Simulation summary

At the r2SCAN+rVV10 level, trigonal AlBiS2 in P3m1, No. 156 shows a layer thickness between outermost atomic planes of 5.11 angstrom, a relaxation strain of the exfoliated layer of 0.8 %, a repeat distance per layer in the bulk of 8.05 angstrom and a closest interlayer contact distance of 3.47 angstrom.
According to r2SCAN with HSE06 band edges, nitrogen at the oxygen position (N_O) in orthorhombic Mg3Nb2O8 in Cmce, No. 64 (8f (0, 0.0, 0.24)) has an unpaired-spin count for q = +1 of 2, an unpaired-spin count for q = 0 of 1 and an unpaired-spin count for q = -1 of 0.00.
According to r2SCAN meta-GGA, the (0 0 1) surface of orthorhombic Pd2ScSn2 in Pmmn, No. 59 (outermost layer a half-occupied layer of Sn, subsurface Pd) has a mean tensile surface stress (τ_11 + τ_22)/2 of 1.8 N/m.
According to r2SCAN on a learned potential's paths, migration of the vanadium vacancy in trigonal CV2 in P-3m1, No. 164 (path: the easiest) has an E_m of 2.12 eV.
At the r2SCAN meta-GGA level, the (3 1 1) surface of C15 Ir2Yb (outermost layer Yb, subsurface 3 Ir and, on the other side, outermost layer Ir, subsurface Yb) shows a surface energy γ̄ (mean of top and bottom surfaces) of 2.05 J/m2 and a mean surface stress (f_xx + f_yy)/2 (tension positive) of 2.4 N/m.
At the r2SCAN+rVV10 with HSE06 band edges level, N on Se's site in AgIn3P2Se2 in P-4m2 shows a no-phonon line energy for hole trapping by the defect in charge state -1 of 0.65 eV, a reorganization energy for hole capture by the q = -1 defect of 0.11 eV, an emission peak energy for radiative hole capture in charge state -1 of 0.53 eV and an emission FWHM at 300 K for hole capture in charge state -1 of 0.18 eV.
At the r2SCAN with HSE06 band edges level, a sulfur-on-zinc antisite defect (S_Zn) in orthorhombic ordered Cd0.5Zn0.5S in Pna21, No. 33 shows an emission FWHM at 300 K for hole capture in charge state -1 of 0.53 eV.
At the r2SCAN meta-GGA level, the (01-15) surface of LuCuO2 in R-3m (ending in half a plane of LuO2 over Cu) shows a change in distance of the outermost Lu atoms from the slab midplane on relaxation of -0.27 angstrom.
At the r2SCAN+rVV10 level, the (0 1 0) surface of monoclinic C10H8Br4CdN2 in P21/c, No. 14 (outermost layer H, subsurface Br, C (out of CN), a half-occupied layer of C, H, a half-occupied layer of C, a half-occupied layer of C, H, a half-occupied layer of C, N (out of CN), H and Br) shows a change in distance of the outermost H atoms from the slab midplane on relaxation of -0.18 angstrom.
According to r2SCAN meta-GGA, the (1 1 0) surface of orthorhombic BS3Sm in Pna21, No. 33 (outermost layer B, subsurface 2 S, from the bulk band edges) (remark: 4f levels left out) has an E_vac − E_CBM of 3.86 eV.
At the r2SCAN meta-GGA level, the (0 0 1) surface of orthorhombic CuGe3La2Rh2 in Amm2, No. 38 (outermost layer a half-occupied layer of La, subsurface Ge and Cu) shows a work function Φ of 2.26 eV.
At the HSE06 hybrid DFT level, hafnium at the aluminum position neighboring yttrium at the aluminum position (Hf_Al–Y_Al) in α-Al2O3 (remark: some electrons of Hf_Al–Y_Al(-3) may be the host's own) shows a spin magnetic moment in the -3 charge state of 0 μ_B.
According to r2SCAN with HSE06 band edges, an oxygen vacancy (V_O) in orthorhombic Ag2BiO3 in Pnn2, No. 34 (on the 4c site with fractional coordinates (0.11, 0.71, 0.51)) (remark: further charges may be stable) has a transition level (0/-2) above E_v of 1.07 eV and a transition level (0/-2) below E_c of 0.51 eV.
According to HSE06 hybrid DFT, the (01-12) surface of delafossite CuLaO2 (outermost layer O, subsurface LaCu, from the bulk band edges) has an E_vac − E_VBM of 5.30 eV.
According to HSE06 hybrid DFT, a terbium vacancy (V_Tb) in hexagonal CuSe7SiTb3 in P63, No. 173 (remark: 4f levels left out) has a triple acceptor level (-2/-3) above E_v of 0.87 eV and a triple acceptor level (-2/-3) below E_c of 1.48 eV.
According to r2SCAN meta-GGA, the (111) surface of Ca2SnO4 in Pbam (ending in 2 O over CaO) has a specific surface energy of 1.13 J/m2.
According to r2SCAN meta-GGA, the (100) surface of Y5MgZn4 in P4/mmm (ending in MgZn4 over 5 Y) has a work function Φ of 4.04 eV.
According to HSE06 hybrid DFT, boron at the silicon position neighboring interstitial copper (B_Si–Cu_i) in alpha-quartz O2Si in P3221, No. 154 (remark: the host may rearrange around B_Si–Cu_i(-2); the host may rearrange around Cu_i(-1)) has a binding energy E_b for n-type limit, E_F = E_c (energy cost of separating the pair) of 0.03 eV.
According to HSE06 hybrid DFT, Nd on Ti's site in TiGeO4 in Cmmm (remark: 4f levels left out) has a transition level (+1/-1) above E_v of 0.59 eV and a transition level (+1/-1) below E_c of 2.31 eV.
At the DD-RSH-CAM level, aluminum at the zirconium position (Al_Zr) in monoclinic Fr2O12W3Zr in C2, No. 5 (remark: further charges may be stable) shows a transition level (+2/-1) above E_v of 2.45 eV and a transition level (+2/-1) below E_c of 3.19 eV.
At the r2SCAN with HSE06 band edges level, the oxygen self-interstitial (O_i) in monoclinic I3O9Sm in P21/c, No. 14 (remark: further charges may be stable) shows a no-phonon line energy for hole trapping by the defect in charge state -2 of 2.61 eV, a reorganization energy for hole capture by the q = -2 defect of 0.98 eV, a ⟨ħω⟩ (h⁺ capture, initial q = -2) of 40 meV, a lower-bound Huang-Rhys factor for capture of a hole by the defect with charge -2 of 24.7, a classical hole capture barrier from the configuration coordinate diagram (initial charge -2) of 0.68 eV and an emission peak energy for radiative hole capture in charge state -2 of 1.63 eV.
According to r2SCAN with HSE06 band edges, Cl on O's site in CsSm(CO3)2 in C2/c (site 8f at 0.09 0.38 0.1, in the growth that favours it most) has an energy of defect formation with the Fermi level at the gap centre of 2.96 eV.
At the r2SCAN meta-GGA level, the (0 3 2) surface of triclinic CuF6Sn in P-1, No. 2 (outermost layer 3 F, subsurface CuSn, from the bulk band edges) shows an E_vac − E_CBM of 7.11 eV.
At the r2SCAN with HSE06 band edges level, chromium at the tin position (Cr_Sn) in chalcopyrite As2BeSn in I-42d, No. 122 shows a free-to-bound emission linewidth at 300 K (electron capture in charge state 0) of 0.25 eV.
According to CCSD(T) embedded in RPA+, magnesium hopping between interstitial positions in zincblende GaP (doubly positive) (remark: The region's orbitals weren't clearly set apart from the rest in both structures, so the two regions may not be alike) has a barrier to long-range migration in 3D of 1.05 eV.
At the r2SCAN meta-GGA level, an isolated Y impurity in orthorhombic CaInPd in Pnma, No. 62 (remark: it replaces Ca) shows a solution energy referenced to the solute chemical potential at saturation of 0.09 eV and a solute misfit volume of -2.5 Å³ per solute atom.
According to r2SCAN meta-GGA, the (1 0 1) surface of tetragonal ordered Ba2.5Sr0.5Mg2 in P4/mmm, No. 123 (outermost layer Mg, subsurface Ba and Mg) has a change in distance of the outermost Mg atoms from the slab midplane on relaxation of -0.27 angstrom.
At the r2SCAN+U level, the (10-11) surface of BaFe4O7 in P63/m (ending in O over O and Fe, from the bulk band edges) shows an E_vac − E_VBM of 5.41 eV.
According to r2SCAN+rVV10, monoclinic At3Y in C2/m, No. 12 has a first-neighbor distance r(Y–At) of 3.12 angstrom.
According to r2SCAN meta-GGA, a substitutionally disordered alloy of InxV1−xN (x = 0.875) in P63mc, No. 186 has a ΔH_f of -0.18 eV atom⁻¹.
According to r2SCAN+U, rhombohedral BiO2W in R-3m, No. 166 has a ΔH_f of -1.19 eV atom⁻¹.
At the r2SCAN with HSE06 band edges level, Al on Ge's site in Ag2MgGeO4 in I-4 shows an unpaired-spin count for q = 0 of 1 and an unpaired-spin count for q = -1 of 0.00.